Q: What does PBEsol give for MnFe4Pd2Ni in P4/mmm, No. 123?
A: The cell length a is 2.625 Å, the unit cell dimension c is 14.35 Å, the density ρ is 9.234 g/cm3, the avg. NN distance r_NN is 2.546 Å and the mean interatomic distance between manganese and its 12 nearest neighbouring atoms is 2.578 Å.

Q: What does r²SCAN+SOC give for a neutral indium monovacancy (next to 1 Hg, 2 Se and 3 Te) in In4HgSeTe2 in P2/m, No. 10 (32-atom cell)?
A: The DOS within ~0.4 eV of E_F is 0.353 states/eV per atom.

Q: What does HSE06 give for Ag7Cu2 in C2/m?
A: The DOS within ~0.4 eV of E_F is 0.232 states/eV per atom.

Task: estimate the PBEsol result for a neutral silver-on-aluminum antisite (site 3 of 6) in NiAgCu2Al6 in Cm, No. 8 (30-atom cell).
Answer: DOS within ~0.4 eV of E_F 0.226 states/eV per atom

Q: What does HSEsol give for the (010) surface of BaAuSbTe3 in P21/m (4.4 Å film)?
A: The calculated energy gap is 1.4 eV.

Task: estimate the LDA result for the In5N3P2 (11-20) surface in R3m, No. 160 (7.5 Å film).
Answer: electron affinity 4.9 eV

Task: estimate the PET-OMat-S (machine-learned potential) result for Sr4PbS5 in I4/m, No. 87.
Answer: V/N 28 Å³ per atom

Task: estimate the r²SCAN+D3(BJ) result for Sn substituting for Ga in β-GaS in P63/mmc (1 in 16).
Answer: cell length a 3.595 Å, unit cell dimension c 15.54 Å, avg. dopant–NN distance (4 neighbors) 2.530 Å and ΔV_atom/V_atom 1.075 %

Q: What does WC give for Se substituting for P in LaYP2 in R-3m (25% Se)?
A: The DOS within ~0.4 eV of E_F is 0.259 states/eV per atom.

Task: estimate the PBEsol+DMFT result for ScNi2Ge2 in I4/mmm, No. 139.
Answer: largest local d moment surviving at long times in the paramagnet 0.084 μ_B, maximum instantaneous local moment of a d shell 0.978 μ_B and quasiparticle mass enhancement factor m*/m_b 1.196

Q: What does MACE-MPA-0 (machine-learned potential) give for VMn2Co in Fm-3m, No. 225?
A: The longitudinal acoustic velocity (polycrystalline average) is 4.848 km s⁻¹, the aggregate shear-wave velocity V_S is 2.876 km s⁻¹ and the θ_D from the mean sound velocity is 415.9 K.

Task: estimate the PET-OMat-S (machine-learned potential) result for RbKMn2Cl6 in Cmmm, No. 65.
Answer: aggregate shear-wave velocity V_S 2.311 km s⁻¹ and θ_D from the mean sound velocity 259.5 K